{"compound": "cyclo[CCH2CHCHCCH2CHCH]* on Rh(100)", "method": "rev-vdW-DF2", "remark": "this method missed its lab check", "formation energy w.r.t. CH4(g) + H2(g) [eV]": 6.53}
{"compound": "low-density amorphous InGaZnO4 (mass density 4.75 g/cm³) containing an O_i defect", "system": "site hosting a peroxide anion at net defect charge 0, cation–O distances 1.91 Å (Ga) and 2.03 Å (Zn) for one atom, 1.89 Å (Ga) and 2.20 Å (Zn) for the other, electron chemical potential at the CBM, ½O2 reference state", "method": "HISS", "remark": "a learned potential made the glass; not checked against measurements, and a related check on crystals missed; one site in one model; a lower form exists", "E^f (q = 0) [eV]": 0.91}
{"compound": "SiI2OCH(CH2N(CH3)2)(CH3) adsorbed on NiSi(010) with mixed Ni/Si termination (lattice axes ordered b < a < c)", "method": "optB88-vdW//rev-vdW-DF2", "remark": "the same calculation in rev-vdW-DF2 missed its lab check; the surface itself rearranges", "formation energy (against CH4(g), NH3(g), H2O(g), SiH4(g), HI(g) and H2(g)) [eV]": -0.39}
{"compound": "CHCHCHCHCO adsorbate on Pt(111)", "method": "RPBE//rev-vdW-DF2", "remark": "the same calculation in rev-vdW-DF2 missed its lab check", "energy of formation from CH4(g), H2O(g) and H2(g) [eV]": 7.11}
{"compound": "CHCHCHCCH on the Co/Si-terminated (110) surface of CoSi2", "method": "r²SCAN+rVV10//rev-vdW-DF2", "remark": "the same calculation in rev-vdW-DF2 missed its lab check", "formation energy w.r.t. CH4(g) + H2(g) [eV]": 5.50}
{"compound": "an O vacancy near the interface of HfO2/SiO2 on Si(001)", "system": "0.1 Å into the amorphous HfO2 from interface 3, the second interface of SiO2 with HfO2, at a site bonded to 2 Hf + 1 Si, Fermi level at the VBM of Si, against O2 molecules", "method": "hybrid DFT (HSE06)", "remark": "one site in one model; not checked against measurements", "defect formation energy E_f for q = +1 [eV]": 6.43, "defect formation energy E_f for q = 0 [eV]": 5.46}
{"compound": "model 3 of an O vacancy near the interface of SiO2 on polar 4H-SiC faces", "system": "3.8 Å into the amorphous SiO2 from interface 1, the Si face, (0001), of 4H-SiC against SiO2, at a site bonded to 2 Si, Fermi level at the VBM of 4H-SiC, against O2 molecules", "method": "HISS", "remark": "one site in one model; includes a wider rearrangement of the stack; its rebonding leaves an atom further out short of a bond; not converged with the cell's size; not checked against measurements", "defect formation energy E_f for q = +2 [eV]": 3.03}
{"compound": "O interstitial in amorphous Ga-Zn-O (Ga:Zn = 1:2)", "system": "site hosting a peroxide anion at net defect charge 0, cation–O distances 1.86 Å (Ga) and 2.09 Å (Zn) for one atom, 1.91 and 2.12 Å (both Zn) for the other, electron chemical potential at the CBM, ½O2 reference state", "method": "HSE06 (relaxed in HSE06)", "remark": "a learned potential made the glass; not checked against measurements, and a related check on crystals missed; one site in one model; includes a lasting rearrangement of the glass; a lower form of another sort isn't counted", "E^f (q = -1) [eV]": 0.13}